With HSE06@PBE, we obtain for lithium nitrate (LiNO3) in R-3c, No. 167 (+1.5% uniaxial deformation along [1-100]) a calculated lowest direct band-gap energy E$_{dir}$ of 5.574 eV.
With PBE+U, we obtain for Ag$_4$CrNi$_3$O$_8$ in No. 166 a cell length a of 6.038 angstrom and a c-axis length of 17.04 angstrom.
With MACE-MPA-0 (machine-learned potential), we obtain for AuSi$_2$ in No. 61 a formation enthalpy of 0.1 eV/atom.
Calculations on Fe7Ni in Cmmm with GGA-PBEsol yield a net spin moment of 2.0 μB per atom.
With PET-OMat-S (machine-learned potential), we obtain for PtPd$_6$Cu in No. 123 a volume per atom of 15 Å3/atom.
Calculations on ordered Zn$_{0.5}$Cd$_{0.5}$S$_{0.5}$Se$_{0.25}$Te$_{0.25}$ in No. 39 with r²SCAN yield a formation enthalpy of -0.7 eV/atom.
Calculations on CuGa$_4$MnSe$_8$ in No. 160 (biaxially strained by +1.5% in the (0001) plane) with SevenNet-0 (machine-learned potential) yield a total energy per atom referenced to zero strain of 3.417 meV atom⁻¹ and a mean in-plane stress σ$_∥$ (positive = tensile) of 1.643 GPa.
With HSE, we obtain for Pd$_2$Co$_3$Pt$_2$Ni in No. 119 (biaxially strained by -1.5% in the (100) plane) (remark: doubtful: the cells may differ in a second way, such as a distortion that only some of them made, so their differences needn't come from the stated change) a near-Fermi-level density of states (DOS, window half-width ≈ 0.2 eV) of 0.305 states/eV per atom.
With LDA, we obtain for Sc4IrCo in P4/mmm a spin polarization around the Fermi energy of 3.57 %, a maximum site-projected spin moment of 0.344 μ_B, a magnetocrystalline anisotropy energy (positive for an easy axis) of -0.001 meV atom⁻¹, a magnetocrystalline anisotropy constant K (K > 0 for an easy axis) of -0.012 MJ/m³ and an orbital magnetic moment μ$_L$ of the most magnetic species of 0.017 μ_B.
With HSE, we obtain for Zr3Co2Cu3 in P-62m a calculated electronic band gap of 0.0 eV.
In experiments on unstrained SrFeO3 (perovskite, Pm-3m), the ordered moment is 2.7 μB (for Fe, 77 K, helical spin structure). Calculations on cubic perovskite SrFeO$_3$ (biaxially strained by +1% in the (001) plane) with GGA-PBEsol yield a near-Fermi-level density of states (DOS, window half-width ≈ 0.2 eV) of 0.227 states/eV per atom, a spin polarization around the Fermi energy of -29.58 %, a maximum site-projected spin moment of 2.790 μ_B, a total energy per atom referenced to zero strain of 2.052 meV atom⁻¹ and a mean in-plane stress σ$_∥$ (positive = tensile) of 3.215 GPa.
Calculations on AmNTe in P4/nmm with HSEsol yield a maximum site-projected spin moment of 5.105 μ_B.